First-principles data

At the RPBE//rev-vdW-DF2 level, RhCl(PF3)2 on Rh(211) with 7.9 preadsorbed NH per nm² (1.78 nm² surface supercell) (remark: the same calculation in rev-vdW-DF2 missed its lab check on clean surfaces; an adsorbed state may be short-lived; it may split as it lands; a bond is so stretched that an adsorbate may be little more than its pieces) shows a change in adsorption energy from the clean surface (positive if weaker) of 1.06 eV.
At the rev-vdW-DF2 level, MoBr4 adsorbed on Si-terminated Mo3Si(110) precovered with 7.4 Br per nm² (1.35 nm² surface supercell) (remark: this method missed its lab check on clean surfaces; it may split as it lands; it binds differently on the clean surface) shows a change in adsorption energy from the clean surface (positive if weaker) of 3.16 eV.
According to optB88-vdW//rev-vdW-DF2, adsorbed CHOH on Ru(10-15) bearing 0.6 preadsorbed 4-isopropyltoluene (p-cymene) molecules per nm² (1.69 nm² cell, cymene: p-cymene) (remark: the same calculation in rev-vdW-DF2 missed its lab check on clean surfaces; the search may have missed a lower arrangement of the layer; the clean surface's cell may differ in width) has a change in adsorption energy from the clean surface (positive if weaker) of -0.06 eV.
At the optB88-vdW//rev-vdW-DF2 level, SiH4 adsorbed on the Ru/Si-terminated (110) facet of RuSi with CsCl-type structure at an Si precoverage of 14.4 per nm² (0.97 nm² surface supercell) (remark: the same calculation in rev-vdW-DF2 missed its lab check on clean surfaces; an adsorbed state may be short-lived; it may split as it lands; it binds differently on the clean surface) shows a change in adsorption energy from the clean surface (positive if weaker) of 1.09 eV.
At the r2SCAN+rVV10//rev-vdW-DF2 level, atomic O adsorbed on Mo(110) precovered with 1.1 PhMe per nm² (1.75 nm² cell) (remark: the same calculation in rev-vdW-DF2 missed its lab check on clean surfaces; the clean surface's cell may differ in width) shows a change in adsorption energy from the clean surface (positive if weaker) of -0.01 eV.
At the r2SCAN+rVV10//rev-vdW-DF2 level, Ir(CH2CHCH2)(CO)3 on Ir(111) with 5.6 preadsorbed NH per nm² (1.61 nm² surface supercell) (remark: the same calculation in rev-vdW-DF2 missed its lab check on clean surfaces; a bond is so stretched that an adsorbate may be little more than its pieces; a ligand is bound by another atom than usual; the layer rearranges into a higher form than its reference, and a lower one may exist; an adsorbed state may be short-lived; it may split as it lands; the layer has a lower arrangement that the search missed; the search may have missed a lower arrangement of the layer) shows a change in adsorption energy from the clean surface (positive if weaker) of 1.05 eV.
At the rev-vdW-DF2 level, SiH2Cl on silicon-terminated CoSi2(111) with a pre-existing N,N′-diisopropylacetamidinate (iPr-amd) coverage of 1.3 per nm² (1.49 nm² cell, iPr-amd: N,N'-diisopropylacetamidinate) (remark: this method missed its lab check on clean surfaces; the clean surface's cell may differ in width) shows a change in adsorption energy from the clean surface (positive if weaker) of 0.00 eV.
At the RPBE//rev-vdW-DF2 level, Al(C2H5)3 adsorbed on Al-terminated RuAl(100) precovered with 11.2 F per nm² (1.07 nm² surface supercell) (remark: the same calculation in rev-vdW-DF2 missed its lab check on clean surfaces; the layer rearranges into a higher form than its reference, and a lower one may exist; it may split as it lands; it binds differently on the clean surface) shows a change in adsorption energy from the clean surface (positive if weaker) of 0.15 eV.